DFT results

layered hexagonal (held flat) AlN with Zn on 8.33% of the cation sites and Zr on 8.33% of the cation sites, clamped to the wurtzite phase's (0001) plane at -2% biaxial strain, one quasi-random Al40Zn4Zr4N48 cell
functional: r2SCAN+rVV10
cell volume normalized per cation site: 19.53 Å3
axial ratio c/a: 1.512
mean of the two in-plane normal stresses (positive in tension): -41.4 GPa

Ta2AlC in P63/mmc, Pt on Ta's site
functional: r2SCAN
remark: not checked against measurements
dissolution energy of Pt with elemental bulk Pt and Ta as reference states: 1.76 eV

wurtzite AlN in P63mc, Ca on Al's site next to a vacancy of Al, net spin 2 μB at charge +2 and 1 μB at charge +1
functional: HISS
remark: the same atoms are lower as another defect; such values missed their lab check
emission linewidth at 0 K for electron capture by the +2 charge state: 0.56 eV

Pd2Si in P-62m, neutral Pd vacancy, rich limits set by the pure elements or spontaneous vacancies, ignoring other compounds
functional: r2SCAN
remark: not checked against measurements
defect formation energy (Pd-rich): 1.58 eV
defect formation energy (Si-rich): 0.54 eV

amorphous In-Ga-Zn-O (In:Ga:Zn = 2:1:2), O atom (bonded to 1 In, 1 Ga and 2 Zn; 2.56 Å from the defect) at two interstitial H from a split H2 (charge 0; as one H on metal and a hydroxyl; the metals nearest to either H are In at 1.9 Å, Zn at 2.4 Å, Zn at 2.4 Å, Zn at 2.5 Å and Zn at 2.5 Å)
functional: r2SCAN
remark: such values missed their lab check; a learned potential made the glass
¹⁷O NMR quadrupolar coupling parameter C_Q: 3.43 MHz
η (EFG): 0.70

GaMe3 adsorbed on Ge(111), with one Cl on each top Ge atom, coverage 0.80 per nm², intact
functional: r2SCAN+rVV10 in VASP
remark: not checked against measurements
Ead (negative values indicate attraction to the surface): -0.38 eV

CaF2 in Fm-3m, native F interstitial, total spin moment of 0 μB in the +1 charge state and 1 μB in the 0 charge state
functional: DD-r2SCAN
remark: the spin is unsure; may be a broken-symmetry spin state; one vibration describes it poorly; from an extrapolated curve; such values missed their lab check
Huang–Rhys S of the final charge state +1 after a vertical transition at the geometry of charge state 0: 92

protonolysis reaction MoF6 + CH3C(O)OH → Mo(CH3C(O)O)F5 + HF in the gas phase
functional: ωB97X-D3(BJ)
length of the reacting Mo–F bond in the first reactant: 1.82 Å
MBO(Mo–F) for the reacting bond in the first reactant: 0.97
q(Mo) (Hirshfeld, reactant 1): 1.15 e
R_H–O (reacting bond in reactant 2): 0.97 Å
H–O Mayer bond order in the second reactant (reacting bond): 0.95

an extra Au atom in amorphous HfO2, charge +2, Fermi level at mid-gap, mean over cells' lowest sites
functional: DD-PBE0 on r2SCAN geometries
remark: not checked against measurements; a learned potential made the glass; the glass settled further in some cells
dissolution energy with respect to a free Au atom: 0.83 eV

reaction Ni(tmeda)* → Ni(CH3N(CH2)CH2CH2N(CH3)CH3)* + H* on Ni2Al3(10-11), tmeda: tetramethylethylenediamine
functional: non-spin-polarized r2SCAN+rVV10//rev-vdW-DF2
remark: the same calculation in rev-vdW-DF2 missed its lab check; these minima needn't be the lowest
forward activation energy from the local minimum immediately preceding the transition state: 1.473 eV
reverse barrier from the local minimum just after the transition state: 1.603 eV

4H-SiC, Mg at the Si position complexed with B at the C position, 4H polytype, charge 0, spin 1/2, on the hexagonal site of Si and the quasi-cubic site of C, about C1 symmetry, nucleus: C with 4 Si at 1.88 to 1.89 Å, 2.9 Å from the atom with the most spin
functional: DD-PBE0 on HSE06 geometries
remark: this charge is never the stable one
carbon-13 contact hyperfine coupling: 9.88 MHz
anisotropic ¹³C HFC A_aniso (A∥ = A_iso + 2A_aniso): 6.35 MHz
atomic spin population (Voronoi partitioning): 0.057 electrons

amorphous In-Ga-Zn-O (In:Ga:Zn = 2:1:3), O atom (bonded to 1 In and 3 Zn; 3.06 Å from the defect) at interstitial H (charge -1; as a hydroxyl; nearest metals Zn at 2.2 Å, In at 2.4 Å, In at 2.6 Å, Zn at 2.7 Å and Zn at 2.8 Å)
functional: LAK on r2SCAN geometries
remark: such values missed their lab check; a learned potential made the glass; it may ionize in a larger cell; metals trap two of the electrons, and in HSE06 such forms are almost never as stable as charge +1
¹⁷O NMR quadrupolar coupling parameter C_Q: -3.25 MHz

bond scission in adsorbed H2O2 to give 2 OH* on W(110)
functional: harmonic transition-state theory on RPBE//rev-vdW-DF2
remark: no saddle, as the path falls straight to the products; a reactant or product has no intact minimum
log10(k_rev/s⁻¹) at 300 °C, per site at unit coverages: -25.5

wurtzite GaN, F in an interstitial position complexed with In at the Ga position, Cs geometry, charge q = -1
functional: HSE06 at r2SCAN's lattice
remark: further local modes may be missing
average distance between the defect F atom and 3 neighboring Ga atoms: 2.005 Å

monoclinic HfO2, vanadium at the Hf position, charge -1, spin 1, about C1 symmetry, nucleus: Hf with 7 O at 2.07 to 2.26 Å, 3.39 Å from the atom with the most spin, mean of 2 alike
functional: HSE06
atomic spin population (Voronoi partitioning): 0.002 electrons
d-projected spin magnetization within the atom's PAW sphere: 0.002 electrons

the reaction TiCpCl3(g) + 17 AlH(CH3)2(g) → TiAl(s) + 13 Al(CH3)3(g) + 3 AlCl(g) + 7/2 H2(g)
functional: rev-vdW-DF2
remark: this method missed its lab check, putting depositions too far uphill
E_elec(products) − E_elec(reactants): -5.12 eV
ΔrG at 200 °C, pi = 1 bar for every gas: -4.48 eV
ΔrG at 300 °C, pi = 1 bar for every gas: -4.55 eV
ΔrG at 400 °C, pi = 1 bar for every gas: -4.60 eV

N dangling bond (backed by two Si) with added H near the interface of Si3N4 on the polar faces of GaN, interface 1 between GaN (Ga face, (0001)) and amorphous Si3N4, 5.3 Å into the Si3N4
functional: HISS
remark: one site in one model; a lower structure may be missing; a form with H as a separate proton is probably lower; not checked against measurements
energy gain on capture of a free H atom (positive if bound) without change of the charge state 0: 4.49 eV
H binding energy Eb (free-atom reference, EF at the GaN VBM, positive = bound): 2.32 eV

reduced-density amorphous InGaZnO4 (ρ = 5.24 g cm⁻³), O atom (bonded to 2 In and 2 Zn; 3.53 Å from the defect) at an O vacancy with one H 2.3 Å away (charge +1; as H on metal; the missing O was bonded to 1 In, 1 Ga and 1 Zn; the metals nearest to the vacant site are In at 2.1 Å, Zn at 2.4 Å, Ga at 3.3 Å, In at 3.5 Å and Zn at 3.7 Å)
functional: LAK on r2SCAN geometries
remark: such values missed their lab check; a learned potential made the glass; includes a lasting rearrangement of the glass
¹⁷O NMR quadrupolar coupling parameter C_Q: -1.60 MHz

reaction MoH2(EtCp)2* → MoH2(EtCp)* + (EtCp)* on Mo(110) precovered with 9.1 CO per nm², in-plane cell area 1.75 nm²
functional: optB88-vdW//rev-vdW-DF2
remark: the same calculation in rev-vdW-DF2 missed its lab check on clean surfaces' barriers; the barrier may be far too high, as the path may not begin at the reactant's lowest pose; the barrier may be far too high, as the top wasn't joined to the reactant; no saddle, as the path falls straight to the products
barrier along the proposed path, relative to the gas-phase reactant: -2.04 eV

alpha-quartz SiO2 in P3221, Hf on Si's site next to a vacancy of O, charge +2, atom: O with 3 Si at 1.77 to 1.84 Å, 1.8 Å from the defect
functional: r2SCAN ΔSCF
remark: such values missed their lab check; an unsure alignment
O 1s core-electron binding energy shift (ΔCEBE) relative to the pristine lattice: 3.41 eV
initial-state contribution to the O 1s core-level shift relative to the perfect crystal: 3.82 eV

bare TiN(111), ending in Ti, surface Ti atom (bonded to 3 N, and to O and Ru of the adsorbate; 0.2 Å above the adsorbate-free surface's top heavy atom) beside reacted RuO4 (split into Ru (on Ti) and 4 × O (on Ti)), surface coverage 1.08 nm⁻²
functional: r2SCAN on r2SCAN+rVV10 geometries
remark: other products may be lower
Bader atomic charge q(Ti) in the electronic ground state: 1.50 e
QTAIM charge of Ti in the presence of the core hole, including the hole's charge: 1.12 e

Ge4Se3S in P-1, Si on Ge's site, an ordered alloy, on the 2i site with 1 S + 2 Se neighbours at a mean 2.53 Å, in the growth that favours it most, with chemical potentials relative to the elements of -1.06 eV for Si and 0 eV for Ge
functional: r2SCAN+rVV10 with HSE06 band edges
remark: not checked against measurements
defect formation energy of the 0 charge state for EF at the valence band edge: 1.49 eV
defect formation energy with EF halfway between the VBM and CBM: 1.49 eV

a 4-atom Pd cluster on β-Si3N4(10-10) with 4.5 NH2 and 4.5 NH per nm², lowest form found, unreacted with the surface
functional: r2SCAN+rVV10
remark: this method missed its lab check
binding energy per atom relative to free atoms (positive = bound): 2.69 eV
reaction energy for dissociation into adsorbed fragments of 2 and 2 atoms: 2.22 eV

tetragonal HfO2:Si,Ti (P42/nmc, 6.25% Si and 6.25% Ti relative to all cations), zero pressure, one Hf28Si2Ti2O64 SQS
functional: r2SCAN+rVV10
remark: not checked against measurements; the tetragonal cell is distorted, and is tetragonal only on average; the cell is held, and may deform if free
⟨ε∞⟩: 4.76